formula & case & theory & remark & result \\
\hline
CH$_3$C(CH$_2$)(CH$_3$)N adsorbed on the Al-terminated Al$_3$Ta(110) surface & - & rev-vdW-DF2 & - & shortest bond from adsorbate C to surface Al 2.06 Å; shortest bond from adsorbate N to surface Al 1.88 Å; shortest bond from adsorbate N to surface Ta 2.35 Å; longest C-C bond length within the adsorbate 1.56 Å; C-N bond length within the adsorbate 1.52 Å \\
cyclo[CH$_2$CHCHCHCHCH] adsorbate on the Al-terminated (110) surface of Al$_3$Ti & - & rev-vdW-DF2 & - & shortest bond from adsorbate C to surface Al 2.24 Å; longest C-C bond length within the adsorbate 1.52 Å \\
Al(C2H5)3I adsorbed on Al-terminated γ-TiAl(110) & - & rev-vdW-DF2 & - & shortest bond from adsorbate C to surface Al 2.44 Å; shortest bond from adsorbate I to surface Al 2.76 Å; longest Al-C bond length within the adsorbate 2.05 Å; longest C-C bond length within the adsorbate 1.54 Å; Al-I bond length within the adsorbate 2.81 Å \\
C$_2$H$_5$ on the mixed aluminum/nickel-terminated NiAl (110) surface & - & rev-vdW-DF2 & - & shortest bond from adsorbate C to surface Al 2.04 Å; C-H bond length within the adsorbate 1.10 Å; C-C bond length within the adsorbate 1.53 Å \\
CHC on the mixed aluminum/scandium-terminated Al$_3$Sc (111) surface & - & rev-vdW-DF2 & - & shortest bond from adsorbate C to surface Al 1.95 Å; shortest bond from adsorbate C to surface Sc 2.34 Å; C-C bond length within the adsorbate 1.50 Å; C-H bond length within the adsorbate 1.11 Å \\
COH adsorbed on Al-terminated RuAl(100) & - & rev-vdW-DF2 & - & shortest bond from adsorbate C to surface Al 1.94 Å; shortest bond from adsorbate C to surface Ru 2.28 Å; shortest bond from adsorbate O to surface Al 1.98 Å; C-O bond length within the adsorbate 1.60 Å; O-H bond length within the adsorbate 0.98 Å \\
CHCHCHCHC adsorbate on the aluminum-terminated (001) face of θ-CuAl$_2$ & - & rev-vdW-DF2 & - & shortest bond from adsorbate C to surface Al 1.97 Å; longest C-C bond length within the adsorbate 1.54 Å; longest C-H bond length within the adsorbate 1.11 Å \\
cyclo[CCCCHCH] adsorbed on Al/Ir-terminated IrAl(110) & - & rev-vdW-DF2 & - & shortest bond from adsorbate C to surface Al 1.98 Å; shortest bond from adsorbate C to surface Ir 2.09 Å; longest C-C bond length within the adsorbate 1.49 Å; longest C-H bond length within the adsorbate 1.10 Å \\
CO on clean Al(111) & associative (non-dissociative) adsorption at 0.91 nm⁻² & vdW-DF2 & - & shortest bond from adsorbate C to surface Al 2.06 Å \\
CH$_2$ adsorbed at the fluorinated (0001) face of α-Al$_2$O$_3$, 15.3 bridging F per square nanometre & associative (non-dissociative) adsorption at 0.73 nm⁻² & r2SCAN+rVV10 & at best metastable, as a reacted form is lower in r2SCAN+rVV10; a bond of the surface opens & shortest bond from adsorbate C to surface Al 1.97 Å; shortest bond from adsorbate C to surface F 1.49 Å; largest change in C-H bond length on adsorption 0.011 Å \\